According to r²SCAN + SOC, electrons in the conduction band of bismuth sulfate in No. 148 has a peak thermoelectric power factor per relaxation time at room temperature of 4.9 ×10¹⁰ W/(m K² s), a peak thermoelectric power factor per relaxation time at 600 K of 4.5 ×10¹⁰ W/(m K² s) and a peak thermoelectric power factor per relaxation time at 900 K of 3.9 ×10¹⁰ W/(m K² s).
At the HSE06 + SOC level, valence-band holes in Al₆Cd₄O₁₂Te in No. 217 (remark: The holes are so heavy that they may hop rather than move in bands, which the calculation assumes) shows a peak thermoelectric power factor per relaxation time at room temperature of 4.4 ×10¹⁰ W/(m K² s), a peak thermoelectric power factor per relaxation time at 600 K of 2.9 ×10¹⁰ W/(m K² s) and a peak thermoelectric power factor per relaxation time at 900 K of 2.1 ×10¹⁰ W/(m K² s).
At the HSE06 + SOC level, electrons in the conduction band of PdCs₂I₂Cl₄ in No. 139 shows a largest ratio of power factor to scattering time at room temperature with a thermopower of at least 100 μV/K in magnitude of 20 ×10¹⁰ W/(m K² s).
At the r²SCAN + SOC level, electrons in the conduction band of Ba₂Sb₂O₂Se₃ in No. 12 (remark: The undoped crystal's own electrons and holes change the coefficient by 10 μV/K or more up to 10¹⁸ per cm³ at 900 K, and the second set's often at heavier doping and lower temperature too. Those values hang on the gap, and on giving electrons and holes the same relaxation time. r2SCAN usually makes a gap too narrow. HSE06 gives these bands a gap of 1.39 eV) shows a peak thermoelectric power factor per relaxation time at room temperature of 18 ×10¹⁰ W/(m K² s), a peak thermoelectric power factor per relaxation time at 600 K of 29 ×10¹⁰ W/(m K² s) and a peak thermoelectric power factor per relaxation time at 900 K of 35 ×10¹⁰ W/(m K² s).
At the r²SCAN + SOC level, valence-band holes in PtSr₄O₆ in No. 167 (remark: The holes are so heavy that they may hop rather than move in bands, which the calculation assumes) shows a peak thermoelectric power factor per relaxation time at room temperature of 6.0 ×10¹⁰ W/(m K² s), a peak thermoelectric power factor per relaxation time at 600 K of 5.4 ×10¹⁰ W/(m K² s) and a peak thermoelectric power factor per relaxation time at 900 K of 5.0 ×10¹⁰ W/(m K² s).
According to r²SCAN + SOC, electrons in the conduction band of ordered Cd₀.₅Zn₀.₅Se in No. 31 has a peak thermoelectric power factor per relaxation time at room temperature of 1.3 ×10¹⁰ W/(m K² s), a peak thermoelectric power factor per relaxation time at 600 K of 3.7 ×10¹⁰ W/(m K² s) and a peak thermoelectric power factor per relaxation time at 900 K of 6.6 ×10¹⁰ W/(m K² s).
At the r²SCAN + SOC level, valence-band holes in ErLiS₂ in No. 166 shows a peak thermoelectric power factor per relaxation time at room temperature of 9.4 ×10¹⁰ W/(m K² s), a peak thermoelectric power factor per relaxation time at 600 K of 29 ×10¹⁰ W/(m K² s) and a peak thermoelectric power factor per relaxation time at 900 K of 54 ×10¹⁰ W/(m K² s).
At the HSE06 + SOC level, holes in WO3 in P212121 shows a peak thermoelectric power factor per relaxation time at room temperature of 16 ×10¹⁰ W/(m K² s), a peak thermoelectric power factor per relaxation time at 600 K of 43 ×10¹⁰ W/(m K² s) and a peak thermoelectric power factor per relaxation time at 900 K of 62 ×10¹⁰ W/(m K² s).
According to HSE06 + SOC, electrons in the conduction band of HgCu₂GeTe₂S₂ in No. 42 has a largest ratio of power factor to scattering time at room temperature with a thermopower of at least 100 μV/K in magnitude of 2.2 ×10¹⁰ W/(m K² s).
According to HSE06 + SOC, electrons in the conduction band of K₂P₂S₆ in No. 71 has a peak thermoelectric power factor per relaxation time at room temperature of 11 ×10¹⁰ W/(m K² s), a peak thermoelectric power factor per relaxation time at 600 K of 24 ×10¹⁰ W/(m K² s) and a peak thermoelectric power factor per relaxation time at 900 K of 31 ×10¹⁰ W/(m K² s).
According to HSE06 + SOC, electrons in the conduction band of ZrAgF₅ in No. 71 has a largest ratio of power factor to scattering time at room temperature with a thermopower of at least 100 μV/K in magnitude of 3.4 ×10¹⁰ W/(m K² s).
According to r²SCAN + SOC, electrons in the conduction band of perrierite-type Ti₅Sr₄Si₄O₂₂ in No. 12 has a peak thermoelectric power factor per relaxation time at room temperature of 5.2 ×10¹⁰ W/(m K² s), a peak thermoelectric power factor per relaxation time at 600 K of 9.7 ×10¹⁰ W/(m K² s) and a peak thermoelectric power factor per relaxation time at 900 K of 13 ×10¹⁰ W/(m K² s).